HSE06 on r2SCAN geometries predicts that an O atom (bonded to 3 In and 1 Ga; 3.76 Å from the defect) at an O vacancy holding one H (charge -1; as H on metal; the missing O was bonded to 2 In and 1 Ga; nearest metals Ga at 1.9 Å, In at 2.1 Å, In at 2.3 Å, In at 3.2 Å and Ga at 3.3 Å) in indium gallium oxide (amorphous, 2 In per 1 Ga) (remark: such values missed their lab check; a learned potential made the glass; metals trap two of the electrons, and in HSE06 such forms are almost never as stable as charge +1) has a C_Q(¹⁷O) of -1.48 MHz.
HSE06 on r2SCAN geometries gives an O atom (bonded to 1 In and 2 Ga; 2.80 Å from the defect) at interstitial H (charge +1; as a hydroxyl; nearest metals In at 2.5 Å, Ga at 2.6 Å, In at 2.7 Å, In at 2.7 Å and In at 2.7 Å) in amorphous oxide with a metal composition of In:Ga:Zn = 3:1:1 (remark: such values missed their lab check; a learned potential made the glass) a C_Q(¹⁷O) of 5.33 MHz.
HSE06 on r2SCAN geometries gives an O atom (bonded to 3 In and 1 Zn at 1.90 to 2.40 Å) in amorphous oxide with a metal composition of In:Ga:Zn = 5:1:6 (defect-free, quenched sample 7) (remark: such values missed their lab check; a learned potential made the glass) a C_Q(¹⁷O) of 3.26 MHz.
HSE06 on r2SCAN geometries predicts that an O atom (bonded to 1 In and 2 Zn; to 2 In and 1 Zn without the defect; 2.63 Å from the defect) at an O vacancy with one H 2.3 Å away (charge +1; as H on metal; the missing O was bonded to 1 In, 1 Ga and 1 Zn; the metals nearest to the vacant site are In at 2.1 Å, Zn at 2.4 Å, Ga at 3.3 Å, In at 3.5 Å and Zn at 3.7 Å) in low-density a-InGaZnO₄ (ρ = 5.24 g/cm³) (remark: such values missed their lab check; a learned potential made the glass; includes a lasting rearrangement of the glass; the sign means little, as η is near 1) has a C_Q(¹⁷O) of 4.40 MHz.
HSE06 on r2SCAN geometries gives an O atom (bonded to 2 Ga and 1 Zn; 2.77 Å from the defect) at an O vacancy with one H 3.8 Å away (charge -1; as H on metal; the missing O was bonded to 1 In, 1 Ga and 2 Zn; the metals nearest to the vacant site are Zn at 1.6 Å, In at 1.6 Å, Zn at 2.1 Å, Zn at 2.4 Å and Ga at 2.9 Å) in amorphous oxide with a metal composition of In:Ga:Zn = 1:1:4 (remark: such values missed their lab check; a learned potential made the glass; it may ionize in a larger cell; metals trap two of the electrons, and in HSE06 such forms are almost never as stable as charge +1) a C_Q(¹⁷O) of 5.07 MHz.
LAK on r2SCAN geometries gives an O atom (bonded to 3 Ga; 2.16 Å from the defect) at an O vacancy (charge +2; the missing O was bonded to 1 In and 2 Ga; nearest metals Ga at 1.7 Å, Ga at 2.0 Å, In at 2.5 Å, Ga at 3.0 Å and Ga at 3.0 Å) in amorphous In-Ga oxide (In:Ga = 1:2) (remark: such values missed their lab check; a learned potential made the glass) a C_Q(¹⁷O) of 5.26 MHz.
HSE06 on r2SCAN geometries gives an O atom (bonded to 1 Ga and 2 Zn; 3.94 Å from the defect) at an O vacancy holding one H (charge +1; as H on metal; the missing O was bonded to 2 Ga and 1 Zn; nearest metals Ga at 1.9 Å, Ga at 1.9 Å, Zn at 2.3 Å, Zn at 3.6 Å and Zn at 3.7 Å) in amorphous oxide with a metal composition of In:Ga:Zn = 1:4:1 (remark: such values missed their lab check; a learned potential made the glass) a C_Q(¹⁷O) of 3.21 MHz.
r2SCAN predicts that an O atom (bonded to 4 In at 2.20 to 2.33 Å) in indium zinc oxide (amorphous, 2 In per 1 Zn) (defect-free, quenched sample 4) (remark: such values missed their lab check; a learned potential made the glass) has a C_Q(¹⁷O) of -1.93 MHz and an EFG asymmetry parameter η of 0.36.
LAK on r2SCAN geometries predicts that an O atom (bonded to 4 Zn; 3.24 Å from the defect) at interstitial H (charge -1; as H on metal; nearest metals Zn at 1.6 Å, In at 1.9 Å, In at 3.1 Å, In at 3.3 Å and Zn at 3.5 Å) in amorphous In-Ga-Zn oxide (In:Ga:Zn = 2:1:3) (remark: such values missed their lab check; a learned potential made the glass; usually not the lowest form at this charge) has a C_Q(¹⁷O) of -0.99 MHz.
LAK on r2SCAN geometries predicts that an O atom (bonded to 1 Ga and 3 Zn; to 1 Ga and 2 Zn without the defect; 3.97 Å from the defect) at interstitial H (charge +1; as a hydroxyl; nearest metals Ga at 2.3 Å, Ga at 2.6 Å, Ga at 2.7 Å, Ga at 3.1 Å and Ga at 3.3 Å) in gallium zinc oxide (amorphous, 2 Ga per 1 Zn) (remark: such values missed their lab check; a learned potential made the glass; includes a lasting rearrangement of the glass; the sign means little, as η is near 1) has a C_Q(¹⁷O) of -3.22 MHz.
r2SCAN predicts that an O atom (bonded to 3 In and 1 Ga at 1.91 to 2.23 Å) in amorphous In-Ga oxide (In:Ga = 3:1) (defect-free, quenched sample 5) (remark: such values missed their lab check; a learned potential made the glass) has a C_Q(¹⁷O) of -1.39 MHz and an EFG asymmetry parameter η of 0.54.
HSE06 on r2SCAN geometries predicts that an O atom (bonded to 4 In; 2.82 Å from the defect) at an O vacancy holding one H (charge +1; as H on metal; the missing O was bonded to 3 In; nearest metals In at 2.0 Å, In at 2.3 Å, In at 2.3 Å, Zn at 3.0 Å and In at 3.4 Å) in indium zinc oxide (amorphous, 5 In per 1 Zn) (remark: such values missed their lab check; a learned potential made the glass) has a C_Q(¹⁷O) of 1.95 MHz.
r2SCAN predicts that an O atom (bonded to 1 In, 1 Ga and 1 Zn; 3.28 Å from the defect) at interstitial H (charge -1; as H on metal; nearest metals Zn at 1.6 Å, Zn at 1.8 Å, Zn at 3.0 Å, Zn at 3.6 Å and Ga at 3.7 Å) in amorphous oxide with a metal composition of In:Ga:Zn = 3:1:2 (remark: such values missed their lab check; a learned potential made the glass; usually not the lowest form at this charge; includes a lasting rearrangement of the glass) has a C_Q(¹⁷O) of 5.13 MHz and an EFG asymmetry parameter η of 0.16.
HSE06 on r2SCAN geometries predicts that an O atom (bonded to 1 Ga and 3 Zn at 1.88 to 2.09 Å) in gallium zinc oxide (amorphous, 1 Ga per 1 Zn) (defect-free, quenched sample 6) (remark: such values missed their lab check; a learned potential made the glass) has a C_Q(¹⁷O) of -2.74 MHz.
HSE06 on r2SCAN geometries predicts that an O atom (neighbours Zn at 1.86 Å (which has 3 O), Ga at 1.86 Å (4 O), Zn at 1.95 Å (4 O); 2.97 Å from the defect) at an O vacancy holding one H (charge +1; as H on metal; the missing O was bonded to 4 Zn; nearest metals Zn at 1.8 Å, Zn at 2.1 Å, Zn at 2.7 Å, Zn at 2.8 Å and Ga at 3.5 Å) in amorphous oxide with a metal composition of In:Ga:Zn = 1:3:6 (remark: such values missed their lab check; a learned potential made the glass) has a C_Q(¹⁷O) of 4.36 MHz and an EFG asymmetry parameter η of 0.07.
r2SCAN gives an O atom (bonded to 1 Ga and 2 Zn; 3.74 Å from the defect) at an O vacancy holding two H (charge +2; as one H on metal and a hydroxyl; the missing O was bonded to 1 Ga and 2 Zn; nearest metals Ga at 1.9 Å, Zn at 2.0 Å, Zn at 2.5 Å, Ga at 3.3 Å and Zn at 3.4 Å) in amorphous oxide with a metal composition of In:Ga:Zn = 1:1:2 (remark: such values missed their lab check; a learned potential made the glass) a C_Q(¹⁷O) of 2.96 MHz and an EFG asymmetry parameter η of 0.43.
HSE06 on r2SCAN geometries predicts that an O atom (bonded to 3 In at 2.15 Å) in indium gallium oxide (amorphous, 1 In per 1 Ga) (defect-free, quenched sample 6) (remark: such values missed their lab check; a learned potential made the glass) has a C_Q(¹⁷O) of 2.90 MHz.
HSE06 on r2SCAN geometries predicts that an O atom (bonded to 3 In and 1 Ga; 2.95 Å from the defect) at an O vacancy holding two H (charge 0; as two H on metals; the missing O was bonded to 2 In and 1 Ga; nearest metals Ga at 2.0 Å, In at 2.0 Å, In at 2.2 Å, Ga at 3.2 Å and Ga at 3.4 Å) in amorphous oxide with a metal composition of In:Ga:Zn = 3:2:1 (remark: such values missed their lab check; a learned potential made the glass) has a C_Q(¹⁷O) of 3.64 MHz.
HSE06 on r2SCAN geometries predicts that an O atom (bonded to 1 In, 1 Ga and 1 Zn; to 2 In, 1 Ga and 1 Zn without the defect; 3.11 Å from the defect) at an O vacancy holding one H (charge -1; as H on metal; the missing O was bonded to 2 In, 1 Ga and 1 Zn; nearest metals Zn at 2.0 Å, In at 2.2 Å, In at 2.3 Å, Ga at 2.5 Å and Ga at 3.3 Å) in amorphous oxide with a metal composition of In:Ga:Zn = 4:1:1 (remark: such values missed their lab check; a learned potential made the glass; it may ionize in a larger cell; metals trap two of the electrons, and in HSE06 such forms are almost never as stable as charge +1) has a C_Q(¹⁷O) of 4.35 MHz.
r2SCAN gives an O atom (bonded to 4 In at 2.12 to 2.22 Å) in amorphous-phase In₂O₃ (defect-free, quenched sample 6) (remark: such values missed their lab check; a learned potential made the glass; the sign means little, as η is near 1) a C_Q(¹⁷O) of -1.08 MHz and an EFG asymmetry parameter η of 0.94.
r2SCAN predicts that an O atom (bonded to 2 Ga at 1.78 Å) in indium gallium oxide (amorphous, 1 In per 5 Ga) (defect-free, quenched sample 6) (remark: such values missed their lab check; a learned potential made the glass) has a C_Q(¹⁷O) of -5.76 MHz and an EFG asymmetry parameter η of 0.60.
r2SCAN predicts that an O atom (bonded to 3 Ga at 1.80 to 1.91 Å) in gallium zinc oxide (amorphous, 5 Ga per 1 Zn) (defect-free, quenched sample 3) (remark: such values missed their lab check; a learned potential made the glass) has a C_Q(¹⁷O) of 5.37 MHz and an EFG asymmetry parameter η of 0.59.
LAK on r2SCAN geometries predicts that an O atom (bonded to 1 In and 2 Ga; 3.83 Å from the defect) (the lower in coupling of 2 such) at interstitial H (charge +1; as a hydroxyl; nearest metals Ga at 2.5 Å, In at 2.6 Å, In at 2.6 Å, In at 2.8 Å and Zn at 3.2 Å) in amorphous oxide with a metal composition of In:Ga:Zn = 2:3:1 (remark: such values missed their lab check; a learned potential made the glass; includes a lasting rearrangement of the glass) has a C_Q(¹⁷O) of 4.24 MHz.
r2SCAN gives an O atom (bonded to 2 Ga and 1 Zn at 1.80 to 1.85 Å) in gallium zinc oxide (amorphous, 1 Ga per 2 Zn) (defect-free, quenched sample 7) (remark: such values missed their lab check; a learned potential made the glass) a C_Q(¹⁷O) of 5.04 MHz and an EFG asymmetry parameter η of 0.21.